First-principles data

formula	symmetry	case	theory	remark	result
B2 AlRu	-	palladium dopant on a ruthenium site (PdRu), 1 in every 16 substituted	SCAN+rVV10	doubtful: it includes the strain energy of another functional's geometry	energy of substitution -1.0 eV
CoWZrSi2	I-4m2	-	BLYP	-	electronic density of states near the Fermi level (within about 0.2 eV) 0.867 states/eV per atom; electron spin polarization in an energy window around EF -31.48 %; largest local magnetic moment (spin contribution) 0.826 μ_B
InY3La12	P4/mmm	neutral indium interstitial (In_i), 32-atom simulation cell	EV93	-	electronic density of states near the Fermi level (within about 0.4 eV) 1.383 states/eV per atom
Ni5Fe4	-	(100)-oriented film, approximately 11 Å thick, {110} in cubic notation, with ruthenium replacing the outermost iron	r2SCAN	-	work function φ 4.4 eV
Al4NiPt3Sr2	C222	-	rev-vdW-DF2	-	electronic density of states near the Fermi level (within about 0.4 eV) 0.529 states/eV per atom
CrMoW2N4(11-20) surface	P-6m2	4.2-Å-thick slab	WC	-	work function φ 4.0 eV
Pd8AuZn2	C2/m	(001) surface, 11.8 Å film	HSE12	-	electronic density of states near the Fermi level (within about 0.2 eV) 0.368 states/eV per atom
Ta2Nb2Se3S3	Pm	-	HSE06	-	computed bandgap energy 0.0 eV